Computed values

Crystal, Space group, Case, Method, Remark, Result
monoclinic Li₂S₄SnZn, "Pc, No. 7", -, r2SCAN, -, lattice thermal conductivity in its best direction at 300 K by the Boltzmann equation in r2SCAN 8.81 W/(m K)
PbTi2O6, C2/m, -, r2SCAN, -, lattice thermal conductivity in its best direction at 300 K by the Boltzmann equation in r2SCAN 7.17 W/(m K)
triclinic Al₁₁NO₁₅, "P1, No. 1", -, r2SCAN, -, lattice thermal conductivity in its best direction at 300 K by the Boltzmann equation in r2SCAN 30.18 W/(m K)
tetragonal Al₂MgN₄Si, "I4̄2m, No. 121", -, r2SCAN, -, lattice thermal conductivity in its best direction at 300 K by the Boltzmann equation in r2SCAN 125.55 W/(m K); rise in the lattice thermal conductivity in r2SCAN at 300 K with one isotope of each element 6.6 %
rutile germanium oxide, -, -, r2SCAN, -, lattice thermal conductivity in its best direction at 300 K by the Boltzmann equation in r2SCAN 62.30 W/(m K)
tetragonal GeIn₂N₄Zn, "I4̄2m, No. 121", -, r2SCAN, -, lattice thermal conductivity in its best direction at 300 K by the Boltzmann equation in r2SCAN 38.94 W/(m K)
tetragonal AlGd₃O, "P4/mbm, No. 127", temperature: 300, r2SCAN, "without scattering by electrons or spins; metallic, and in good metals electrons carry most of the heat; the lattice part leaves out scattering by electrons, so may be too high", lattice thermal conductivity in its best direction at 300 K by the Boltzmann equation in r2SCAN 4.68 W/(m K); mean lattice thermal conductivity with one isotope of each element at 300 K by the Boltzmann equation in r2SCAN 4.20 W/(m K); lattice thermal conductivity along a at 300 K by the Boltzmann equation in r2SCAN 4.68 W/(m K); lattice thermal conductivity along b at 300 K by the Boltzmann equation in r2SCAN 4.68 W/(m K); lattice thermal conductivity along c at 300 K by the Boltzmann equation in r2SCAN 3.11 W/(m K)
rhombohedral Cu₃SSe₃Ta, "R3m, No. 160", -, r2SCAN, -, lattice thermal conductivity in its best direction at 300 K by the Boltzmann equation in r2SCAN 5.26 W/(m K)
Sr2CaUO6, P21/c, -, r2SCAN, -, lattice thermal conductivity in its best direction at 300 K by the Boltzmann equation in r2SCAN 3.23 W/(m K)
tetragonal Hf₂O₆Ti, "P4₂/mnm, No. 136", -, r2SCAN, -, lattice thermal conductivity in its best direction at 300 K by the Boltzmann equation in r2SCAN 8.36 W/(m K)
3R-CuO₂Y, -, -, r2SCAN, -, lattice thermal conductivity in its best direction at 300 K by the Boltzmann equation in r2SCAN 25.25 W/(m K); rise in the lattice thermal conductivity in r2SCAN at 300 K with one isotope of each element 1.69 %
FeP4, C2221, -, r2SCAN, -, lattice thermal conductivity in its best direction at 300 K by the Boltzmann equation in r2SCAN 40.28 W/(m K)
Cs3BS3, P21/c, -, r2SCAN, -, lattice thermal conductivity in its best direction at 300 K by the Boltzmann equation in r2SCAN 0.39 W/(m K)
tetragonal Ca₄GdSe₅, "I4/m, No. 87", temperature: 300, r2SCAN, "without scattering by electrons or spins; metallic, and in good metals electrons carry most of the heat; the lattice part leaves out scattering by electrons, so may be too high", lattice thermal conductivity in its best direction at 300 K by the Boltzmann equation in r2SCAN 11.99 W/(m K); mean lattice thermal conductivity with one isotope of each element at 300 K by the Boltzmann equation in r2SCAN 10.42 W/(m K); lattice thermal conductivity along a at 300 K by the Boltzmann equation in r2SCAN 8.69 W/(m K); lattice thermal conductivity along b at 300 K by the Boltzmann equation in r2SCAN 8.69 W/(m K); lattice thermal conductivity along c at 300 K by the Boltzmann equation in r2SCAN 11.99 W/(m K)
CuAlGeS4, I-4, -, r2SCAN, -, lattice thermal conductivity in its best direction at 300 K by the Boltzmann equation in r2SCAN 11.18 W/(m K)
orthorhombic dipotassium tritelluride, "Pnma, No. 62", -, r2SCAN+rVV10, -, lattice thermal conductivity in its best direction at 300 K by the Boltzmann equation in r2SCAN 0.56 W/(m K)
BaZnOTe, P3m1, temperature: 300, r2SCAN, -, lattice thermal conductivity in its best direction at 300 K by the Boltzmann equation in r2SCAN 3.92 W/(m K); mean lattice thermal conductivity with one isotope of each element at 300 K by the Boltzmann equation in r2SCAN 3.45 W/(m K); share of the heat-carrying phonons' scattering that is by four-phonon collisions at 300 K by the Boltzmann equation in r2SCAN 10.8 %; free path beyond which half of the heat is carried at 300 K by the Boltzmann equation in r2SCAN 21.7 nm; lattice thermal conductivity along a at 300 K by the Boltzmann equation in r2SCAN 3.92 W/(m K); lattice thermal conductivity along b at 300 K by the Boltzmann equation in r2SCAN 3.92 W/(m K)
Y3ScS6, R-3, -, r2SCAN+rVV10, -, lattice thermal conductivity in its best direction at 300 K by the Boltzmann equation in r2SCAN 5.42 W/(m K)
orthorhombic indium oxide hydroxide, "Pmn2₁, No. 31", -, r2SCAN, -, lattice thermal conductivity in its best direction at 300 K by the Boltzmann equation in r2SCAN 22.47 W/(m K)
orthorhombic BaLu₂O₄, "Pnma, No. 62", -, r2SCAN, -, lattice thermal conductivity in its best direction at 300 K by the Boltzmann equation in r2SCAN 10.95 W/(m K)
monoclinic O₃Sr₂Zn, "C2/c, No. 15", -, r2SCAN, -, lattice thermal conductivity in its best direction at 300 K by the Boltzmann equation in r2SCAN 2.20 W/(m K)
tetragonal BeHg₃Te₄, "I4̄2m, No. 121", temperature: 300, r2SCAN+rVV10, -, lattice thermal conductivity in its best direction at 300 K by the Boltzmann equation in r2SCAN 0.74 W/(m K); mean lattice thermal conductivity with one isotope of each element at 300 K by the Boltzmann equation in r2SCAN 0.68 W/(m K); share of the heat-carrying phonons' scattering that is by four-phonon collisions at 300 K by the Boltzmann equation in r2SCAN 33.7 %; free path beyond which half of the heat is carried at 300 K by the Boltzmann equation in r2SCAN 42.0 nm; lattice thermal conductivity along a at 300 K by the Boltzmann equation in r2SCAN 0.74 W/(m K); lattice thermal conductivity along b at 300 K by the Boltzmann equation in r2SCAN 0.74 W/(m K)
pyrochlore O₇Pt₂Y₂, -, -, r2SCAN, -, lattice thermal conductivity in its best direction at 300 K by the Boltzmann equation in r2SCAN 21.02 W/(m K)
orthorhombic tetraindium triselenide, "Pnnm, No. 58", -, r2SCAN+rVV10, -, lattice thermal conductivity in its best direction at 300 K by the Boltzmann equation in r2SCAN 1.20 W/(m K)